Calculated properties

According to r2SCAN+rVV10 with HSE06 band edges, substitutional titanium on the aluminum site in AlSb (aluminium antimonide) (remark: unreliable, as a larger cell changes the relaxation energy greatly; this method missed its lab check on levels) has a lattice relaxation energy for hole capture by the -1 charge state of 0.06 eV.
According to r2SCAN-D4//ωB97X-D3(BJ), the gas-phase abstraction Ru(Me-amd)2(CO)2 + OH → Ru(CH3NC(CH2)NCH3)(Me-amd)(CO)2 + H2O (Me-amd: N,N'-dimethylacetamidinate) (remark: the same calculation in ωB97M-V missed its lab check on transition metals' reaction enthalpies) has a molar reaction enthalpy Δ<sub>r</sub>H at T = 298 K of -106.6 kJ/mol.
At the r²SCAN level, an In atom (with a share of the trapped electrons; neighbours O at 2.09, 2.13, 2.16 and 2.33 Å; nearest metal In at 3.02 Å; 4.16 Å from the defect) at interstitial H (charge -1; as a hydroxyl; nearest metals Ga at 2.3 Å, In at 2.6 Å, In at 2.7 Å, Ga at 2.7 Å and Ga at 2.7 Å) in amorphous InGaO_x (In/Ga = 1/1) (remark: such values missed their lab check, which had only other elements; a learned potential made the glass; metals trap two of the electrons, and in HSE06 such forms are almost never as stable as charge +1; includes a lasting rearrangement of the glass; the sign means little, as η is near 1) shows a ¹¹⁵In NMR quadrupolar coupling parameter C_Q of 198 MHz and an asymmetry parameter η of the electric field gradient tensor of 0.95.
At the ωB97X-D3(BJ) level, the gas-phase abstraction Ta((CH3)3CN)(N(CH3)2)3 + OH → Ta(CH3C(CH2)(CH3)N)(N(CH3)2)3 + H2O shows a ΔS<sub>rxn</sub> at 298 K and 1 bar of 25.5 J/(mol K) and a zero-point energy correction to the reaction enthalpy of -5.1 kJ/mol.